At the DFT (PBEsol) level, the band of the O-H stretch of OH bonded to two Hf (2 modes per cell) at the reacting site after the step O-H* + O-HfCl3* → (O)2HfCl2* + HCl (earlier: HfCl4 binds at O-H and loses Cl as HCl) on amorphous HfO2 with 6.7 OH per nm² (1.2 nm² cell) (remark: such values missed their lab check in r2SCAN+rVV10; one small patch, and a learned potential made the glass; the product may have lower forms) shows a harmonic band position averaged over modes with intensities as weights of 3681 cm⁻¹.
According to r²SCAN+rVV10, the band of the antisymmetric C-H stretch of CH3 bonded to Si (6 modes per cell) at the reacting site before the step O-SiMe3* + ZrCp(NMe2)3 → O-Zr(C5H5)(NMe2)2* + SiMe3(NMe2) (earlier: SiMe3(NMe2) binds at O-H and loses NMe2 as HNMe2) on α-cristobalite SiO2(101) with a single-silanol density of 4.9 nm⁻² (slab model with a cell area of 1.6 nm²) (remark: such values missed their lab check in r2SCAN+rVV10) has a harmonic band position averaged over modes with intensities as weights of 3094 cm⁻¹, a Morse estimate of the anharmonic vibrational wave number of 2968 cm⁻¹ and a harmonic frequency with H replaced by D of 2288 cm⁻¹.
At the RPBE at r²SCAN's lattice level, the N_{O}–Na_{Mg} complex in MgO (magnesia) (Fm-3m, #225) (charge +4, Cs symmetry, local vibrational mode: the highest of 3) (remark: its lab check passed, but had no case like this) shows a harmonic vibrational frequency of 922 cm⁻¹.
According to DFT (PBEsol), the band of the Si-H stretch of SiH3 bonded to Si (2 modes per cell) at the reacting site after the step Si2H6(g) → Si2H5* + H* (at two bonded surface atoms (bare Si and bare Ge)) on Si(110) covered with hydrogen except at the reacting site (slab model with a cell area of 1.3 nm²) (remark: the product may have lower forms) has a harmonic band position averaged over modes with intensities as weights of 2134 cm⁻¹.
According to r²SCAN+rVV10, the band of the symmetric stretch of H bonded to Mo and Si (mixed with the antisymmetric stretch of H bonded to Mo and Si; 2 modes per cell) at the reacting site after the step SiH3(NiPr2) → SiH3* + NiPr2* on clean Mo(110) surface (slab model with a cell area of 1.1 nm²) (remark: such values missed their lab check in r2SCAN+rVV10; the product may have lower forms) has a harmonic band position averaged over modes with intensities as weights of 1530 cm⁻¹ and a harmonic frequency with H replaced by D of 1088 cm⁻¹.
At the r²SCAN+rVV10 level, the band of the Ir-C stretch of CH3 bonded to Ir (one mode per cell) at the reacting site before the step Me* → CH2* + H* (earlier: Me is adsorbed alone) on clean Ir(111) surface (slab model with a cell area of 1.0 nm²) (remark: such values missed their lab check in r2SCAN+rVV10) shows a harmonic frequency of 511 cm⁻¹ and a harmonic frequency with H replaced by D of 474 cm⁻¹.
According to DFT (PBEsol), the band of the C-C stretch of CH3 bonded to C (2 modes per cell) at the reacting site after the step ZnEt* → Zn* + Et* (earlier: ZnEt2 dissociates at its bond to Et) on clean Ru(0001) surface (slab model with a cell area of 1.0 nm²) (remark: such values missed their lab check in r2SCAN+rVV10; the product may have lower forms) has a harmonic band position averaged over modes with intensities as weights of 970 cm⁻¹.
According to DFT (r2SCAN), the B_{Ga}–F_{i} complex in wurtzite gallium(III) nitride (charge -1, C3v symmetry, local vibrational mode: the 5th highest of 7, 2-fold degenerate) (remark: may lie within the host's longitudinal optical band) has a harmonic vibrational frequency of 761 cm⁻¹ and a harmonic LVM frequency for ¹⁰B instead of ¹¹B at the defect B site of 777 cm⁻¹.
At the rev-vdW-DF2 level, the band of the wag of CH2 bonded to two C (one mode per cell) at the reacting site after the step Ru(chd)(CO)3 → Ru(chd)(CO)2* + CO (chd = 1,3-cyclohexadiene) on hydroxylated α-Al2O3(0001) surface with 15.3 bridging OH groups per nm² (slab model with a cell area of 1.4 nm²) (remark: such values missed their lab check in r2SCAN+rVV10; the product may have lower forms) shows a harmonic frequency of 1301 cm⁻¹.
According to DFT (PBEsol), As on Ge's site next to Si on Ge's site in diamond-cubic Ge (Fd-3m) (at the measured lattice, charge +1, C3v symmetry, local vibrational mode: the 2nd highest of 2, mainly a stretch of As-Si) has a harmonic frequency calculated in the 64-atom host supercell with one k-point of 345 cm⁻¹.
According to DFT (r2SCAN), a H_{i} center in cuprite (dicopper oxide) (charge +1, Cs symmetry, local vibrational mode: the highest of 6 found about its light atoms, mainly a stretch of O-H) (remark: the structure may be metastable in r2SCAN) has a harmonic vibrational frequency of 3429 cm⁻¹, a harmonic frequency with the defect's H replaced by D of 2498 cm⁻¹ and a harmonic LVM frequency with one ¹⁶O located 0.98 Å from the defect H replaced by ¹⁸O of 3418 cm⁻¹.
At the rev-vdW-DF2 level, the band of the C-H stretch of CH3 bonded to N (the lower in wavenumber of 2 such; one mode per cell) at the reacting site after the step SiMe3(NMe2) → SiMe3* + NMe2* on InP(110), clean surface (slab model with a cell area of 1.5 nm²) (remark: the product may have lower forms) shows a harmonic frequency of 2817 cm⁻¹.
At the HSE06 at r²SCAN's lattice level, the N_{As}–Se_{As} complex in cubic gallium(III) arsenide (charge +1, Cs symmetry, local vibrational mode: the highest of 3) shows a harmonic frequency calculated in the 64-atom host supercell with one k-point of 479 cm⁻¹.
At the rev-vdW-DF2 level, the band of the rock of CH2 bonded to C and N (mixed with the rock of CH3 bonded to C; the higher in wavenumber of 2 such; one mode per cell) at the reacting site before the step O-SiH2(NEt2)* + H2O → O-SiH2(OH)* + HNEt2 (earlier: SiH2(NEt2)2 binds at O-H and loses NEt2 as HNEt2) on amorphous InGaZnO4 with a surface OH density of 6.9 nm⁻² (slab model with a cell area of 1.2 nm²) (remark: such values missed their lab check in r2SCAN+rVV10; one small patch, and a learned potential made the glass) shows a harmonic frequency of 1187 cm⁻¹.
At the RPBE at r²SCAN's lattice level, Ge on La's site next to Si on La's site in hexagonal La2O3 (P-3m1) (charge 0, C1 but nearly Cs symmetry, local vibrational mode: the 2nd highest of 4 found about its light atoms) (remark: its lab check passed, but had no case like this) shows a harmonic vibrational frequency of 818 cm⁻¹.
At the r²SCAN+rVV10 level, a loss peak (mostly the N-H stretch of hydrogen-bonded NH2 bonded to Hf and Si; the higher in wavenumber of 2 such) in the infrared difference spectrum (after less before, reacting groups only, field normal to the surface, 20 cm-1 line width) of the step N-H* + N-Hf(NH2)3* → (N)2Hf(NH2)2* + NH3 (earlier: HfCl4 binds at N-H and loses Cl as HCl, then NH3 replaces the grafted group's Cl with NH2, releasing HCl (three times)) on β-phase Si3N4 (0001) surface with areal densities of 6.0 NH2/nm² and 6.0 NH/nm² (slab model with a cell area of 1.5 nm²) (remark: such values missed their lab check in r2SCAN+rVV10; the product may have lower forms) shows a harmonic frequency of 3372 cm⁻¹.